| crystal | method | result |
|---|---|---|
| Pd(111) (ε = +1%, T = 150 °C) | RPBE harmonic vibrations | frequency of the M–CO stretching mode for atop-bound CO 448 1/cm |
| Pt(111)-supported Pd3Ag with an applied strain of −1.5% at 120 °C | RPBE harmonic vibrations | frequency of the M–CO stretching mode for atop-bound CO 444 1/cm; C–O stretching wavenumber of CO adsorbed at a top site 2052 1/cm |
| Pt overlayer on Ni/Rh(111) held at 150 °C | RPBE harmonic vibrations | frequency of the M–CO stretching mode for atop-bound CO 433 1/cm |
| Ru(0001)-supported Pt3Sn at a temperature of 150 °C | RPBE harmonic vibrations | frequency of the M–CO stretching mode for atop-bound CO 441 1/cm; C–O stretching wavenumber of CO adsorbed at a top site 2054 1/cm |
| Re(0001)-supported Pd3Au with an applied strain of −0.5% at 180 °C | RPBE harmonic vibrations | frequency of the M–CO stretching mode for atop-bound CO 390 1/cm; C–O stretching wavenumber of CO adsorbed at a top site 2052 1/cm |
| Pt3Ga overlayer on Os/Ir(111) (−2% strain, 150 °C) | RPBE harmonic vibrations | frequency of the M–CO stretching mode for atop-bound CO 450 1/cm |
| Re(0001)-supported Au3Ni with an applied strain of +0.5% at 400 °C | RPBE harmonic vibrations | frequency of the M–CO stretching mode for atop-bound CO 444 1/cm; C–O stretching wavenumber of CO adsorbed at a top site 2025 1/cm |
| Au3Ni/Os(0001) at +0.5% strain, 400 °C | RPBE harmonic vibrations | frequency of the M–CO stretching mode for atop-bound CO 442 1/cm; C–O stretching wavenumber of CO adsorbed at a top site 2037 1/cm |
| Pt(111) with an overlayer of palladium, held at +2% strain and 240 °C | RPBE harmonic vibrations | frequency of the M–CO stretching mode for atop-bound CO 444 1/cm; C–O stretching wavenumber of CO adsorbed at a top site 2054 1/cm |
| Pt(111)-supported Pd3Au with an applied strain of +2% at 250 °C | RPBE harmonic vibrations | frequency of the M–CO stretching mode for atop-bound CO 434 1/cm; C–O stretching wavenumber of CO adsorbed at a top site 2058 1/cm |